First-principles data

Calculations on the Si-N cleavage reaction in silicon nitride wet etching by aqueous HF$_{2}$⁻ (model cluster Si(OH)$_{3}$-NH$_{2}$) (3 additional explicit water molecules, 1 M etchant, associative mechanism) with PBE0-D3(BJ)/SMD//B3LYP-D4 (remark: this method missed its lab check; ωB97M-V's Si-N barriers are far below those from measured etch rates) yield an effective activation Gibbs energy at 25 °C (maximum rise above the lowest preceding minimum, reactants included) of 31.4 kJ mol⁻¹ and a per-bond log10 TST rate (rate in s⁻¹) for 1 M etchant at T = 25 °C of 7.3.

Calculations on the Mg–Ni pair (neutral atoms, isolated) (ΔE = E$_{pair}$ − ΣE_atom, lowest electronic state identified) with scalar-relativistic ωB97M-V (remark: not checked against measurements) yield a pair potential V(r) at r = 1.6 Å of 3.688 eV, a pair potential V(r) at r = 1.8 Å of 1.495 eV, a pair potential V(r) at r = 2 Å of 0.166 eV and a pair potential V(r) at r = 2.2 Å of -0.419 eV.

With hybrid DFT (HSE06), we obtain for tellurium replacing carbon in 4H-SiC (neutral defect on a quasi-cubic C site of the 4H lattice) (remark: from a small supercell, whose images affect the defect strongly) a minimum principal value of the onsite force-constant tensor Φ$_{ii}$ of the tellurium atom of 20.8 eV/Å², a middle eigenvalue of the on-site force-constant matrix of Te of 24.9 eV/Å² and a Te self-force constant along the stiffest principal axis of 25.8 eV/Å².

Calculations on oxygen vacancy near the a-Al$_{2}$O$_{3}$/a-SiO$_{2}$ interface (d = 4.1 Å from interface 2 into a-Al$_{2}$O$_{3}$, local coordination 3 × Al) with TASK (remark: one site in one model; includes a wider rearrangement of the stack; not converged with the cell's size; an unsure charge correction; a lower structure may be missing; the same calculation in HSE06 missed its lab check) yield a defect level (+2/0) above E$_{V}$ of a-Al$_{2}$O$_{3}$ of 3.82 eV.

Calculations on single Mg atom on Se-deficient freestanding monolayer InSe, one Se atom removed from the top surface with RPBE on r2SCAN+rVV10 geometries (remark: not checked against measurements; a trap on the path costs more to leave; from below, a trap on the path costs more to leave; leaving the opening costs more) yield an out-of-plane diffusion barrier across the sheet from the top side, from the landing site of 0.71 eV and an E$_{a}$ for penetration of the sheet from below, from the landing site of 0.89 eV.

With scalar-relativistic ωB97M-V, we obtain for the Be–In pair (neutral atoms, isolated) (ΔE = E$_{pair}$ − ΣE_atom, lowest electronic state identified) (remark: not checked against measurements) a pair potential V(r) at r = 0.9 Å of 62.68 eV, a pair potential V(r) at r = 1 Å of 41.12 eV, a pair potential V(r) at r = 1.1 Å of 27.83 eV, a pair potential V(r) at r = 1.2 Å of 19.25 eV, a pair potential V(r) at r = 1.3 Å of 13.48 eV and a pair potential V(r) at r = 1.4 Å of 9.484 eV.

With DFT (r2SCAN), we obtain for aluminum replacing gallium in wurtzite GaN (electrically neutral) a d_Al–N (3 nearest N) of 1.90 Å, a radial force constant k$_{r}$ between Al and each of its 3 nearest N neighbours of 8.8 eV/Å², a 4th shortest Al–N interatomic distance of 1.90 Å and a bond-stretching force constant k between Al and its 4th closest N atom of 8.3 eV/Å².

With DFT (r2SCAN), we obtain for an O atom (bonded to 1 In, 1 Ga and 2 Zn at 1.85 to 2.41 Å) in amorphous InGaZnO$_{4}$ with a low mass density of 5.53 g cm⁻³ (no defects, quench #2) (remark: such values missed their lab check; a learned potential made the glass) a nuclear quadrupole coupling constant C_Q of ¹⁷O of 3.90 MHz and an EFG asymmetry parameter η of 0.72.

With DFT (LDA), we obtain for Lu-substituted wurtzite AlN (16.7% cation-site substitution) ((0001)-oriented film at +2% biaxial strain, single Al$_{40}$Lu$_{8}$N$_{48}$ special quasirandom structure, monodomain) (remark: not checked against measurements) a C11 of 306 GPa, a C12 of 127 GPa, a C13 of 123 GPa, a C33 of 232 GPa and a C44 of 110 GPa.

Calculations on the gas-phase dissociative ionization e⁻ + SiEt(OMe)2 → SiEt(OMe) + OCH3⁺ (rearranged) + 2 e⁻ with CCSD(T)//ωB97X-D3(BJ) (remark: not checked against measurements) yield a minimum energy thermochemically required for the reaction at 0 K of 10.51 eV.

With PW6B95-D3(BJ)//ωB97X-D3(BJ), we obtain for the ligand-exchange reaction AlH(CH$_{3}$)$_{2}$ + SiH$_{3}$N(CH$_{3}$)$_{2}$ → AlH(N(CH$_{3}$)$_{2}$)(CH$_{3}$) + SiH$_{3}$CH$_{3}$ in the gas phase (remark: not checked against measurements) a ΔH‡ (298 K, singlet path, vs. separated reactants) of 1.1 kJ mol⁻¹.

With DFT (r2SCAN), we obtain for a stack of SiO2 on Si(110) (model 2) (interface 1) (remark: one small model of the interface; the same calculation in HSE06 missed its lab check) a height of the Si valence band maximum above that of amorphous SiO$_{2}$ of 3.02 eV and a ΔE$_{C}$ = E$_{C}$(a-SiO$_{2}$) − E$_{C}$(Si) of 2.59 eV.